Simulation summary

(101̄0)-oriented hexagonal MgLaCu surface (P6̄2m), film thickness 19.8 Å
functional: r2SCAN+SOC
remark: doubtful: it includes the strain energy of another functional's geometry
specific surface energy: 1.09 J m-2

Y2GaTe (R-3m), (10-10) surface, 9.3 Å film
functional: PBEsol
specific surface energy: 1.13 J m-2

(100)-oriented tetragonal YbRu₂Si₂ surface (I4/mmm), film thickness 4.1 Å
functional: BEEF-vdW
remark: doubtful: it includes the strain energy of another functional's geometry
specific surface energy: 2.00 J m-2

(001)-oriented orthorhombic ScHfZr₂ surface (Pnma), film thickness 6.4 Å
functional: PET-OMAD-S (machine-learned potential)
specific surface energy: 1.79 J m-2

(110)-oriented tetragonal HfZr₂CN₂ surface (I4/mmm), film thickness 6.9 Å
functional: HSE06
remark: doubtful: it includes the strain energy of another functional's geometry
specific surface energy: 1.63 J m-2

(001)-oriented tetragonal Pt₂Cu surface (I4/mmm), film thickness 22.3 Å
functional: PET-OMat-S (machine-learned potential)
specific surface energy: 1.82 J m-2

RaCoN3 (C2/m), (010) surface, 8.9 Å film
functional: PBEsol
specific surface energy: 0.43 J m-2

Pt2AgCu4 (R3m), (11-20) surface, 5.4 Å film
functional: PBEsol
specific surface energy: 1.90 J m-2

(001)-oriented tetragonal WRh₂ surface (I4₁/amd), film thickness 11.5 Å
functional: rev-vdW-DF2
remark: doubtful: it includes the strain energy of another functional's geometry
specific surface energy: 3.51 J m-2

(112̄0)-oriented hexagonal BaCuSi surface (P6̄m2), film thickness 8.2 Å
functional: r2SCAN
specific surface energy: 0.79 J m-2

PtAu4 (I4/m), (101) surface, 10.3 Å film
functional: r2SCAN
specific surface energy: 1.25 J m-2

(100)-oriented tetragonal Ba₂TiSe₄ surface (I4/mmm), film thickness 4.9 Å
functional: PET-OMat-S (machine-learned potential)
specific surface energy: 0.23 J m-2

(110)-oriented tetragonal Ti₂FeIn surface (P4/mmm), film thickness 8.2 Å
functional: LDA
remark: doubtful: it includes the strain energy of another functional's geometry
specific surface energy: 1.80 J m-2

(010)-oriented monoclinic PdCu₄ surface (C2/m), film thickness 7.3 Å
functional: MEAM (force field)
specific surface energy: 1.49 J m-2

(110)-oriented cubic Rb₂OsF₆ surface (Fm3̄m), film thickness 12.2 Å
functional: r2SCAN+D3(BJ)-ATM
remark: doubtful: the cells may be in different spin or electronic states, so their differences needn't come from the stated change
specific surface energy: 0.10 J m-2

(001)-oriented cubic AgAl surface (Fd3̄m), film thickness 4.0 Å
functional: LDA
specific surface energy: 1.26 J m-2